Rh3Pt2Ge in P3m1, trigonal was studied in r²SCAN+rVV10, where its density equals 15.01 g/cm3, its energy above the convex hull of competing phases equals 105 meV per atom, its E_coh equals 5.75 eV/atom and its total DOS at the Fermi energy equals 0.92 per eV per atom.
Within DFT-r2SCAN, V3NiO(1 3 0) surface in Cmcm, orthorhombic is found to have a work function of 4.0 eV.
Within the study of doping limits (r²SCAN, against HSE06's band edges), CoAsP in P21/c is found to have an EF − EV at the p-type doping limit of -0.54 eV and an n-type doping limit (E_CBM − EF) of -0.77 eV.
Within HSE06, as a correction to r²SCAN, PbO(0 0 1) surface in P4/nmm, tetragonal is found to have an IP_HSE06 of 4.51 eV and a HSE06 electron affinity of 2.27 eV.
The oxygen interstitial (O_i) in Nb5Ru3 in Im-3m, cubic was studied in DFT-r2SCAN, where its binding energy for single-O insertion equals 2.61 eV, its relaxation volume of one O interstitial equals 8.5 Å^3 and its change in total cell magnetisation on addition of one oxygen atom equals 0.00 Bohr magnetons.
Within r²SCAN+rVV10, LiVO2(OH)2 in C2 is found to have a net magnetization of 0.0 μB/atom.
Within DFT-r2SCAN, BePtBr6 in P1, triclinic is found to have an energy above the convex hull of competing phases of 19 meV per atom.
Cs3YI6 in P21/c was studied in r²SCAN+U ΔSCF, scaled to measurement, where its estimated lowest 4f→5d absorption energy of Ce³⁺ equals 3.26 eV.
Ti9O2N4(11-23) surface in P-3c1, trigonal was studied in DFT-r2SCAN, where its H adsorption energy (r2SCAN) equals -1.19 eV.
Fe5Co4Ge(1 3 1) surface in Cmmm, orthorhombic was studied in DFT-r2SCAN, where its work function equals 4.3 eV.
A neutral O vacancy in Li2Al2W3TeO16 in P1 was studied in DFT-r2SCAN, where its ΔM_tot per vacancy equals 0.00 Bohr magnetons.
ZrVN in P4/nmm, tetragonal was studied in DFT-r2SCAN, where its bulk modulus B0 equals 233 GPa.
Within DFT-r2SCAN, pyrochlore iridate Nd2Ir2O7 is found to have an average volume per atom of 13 Å³/atom.
Ag16Cd7SnSi8Se24S8 in Cm, monoclinic was studied in HSEsol, where its formation energy from the elements equals -0.5 eV/atom.
Within DFT-HSE06, NaLiMgSiTe4 in Pc, monoclinic is found to have a net magnetization of 0.0 μB/atom.
ordered CuGaSe0.5S1.5 in C2, monoclinic was studied in DFT-HSE06, where its net magnetization equals 0.0 μB/atom.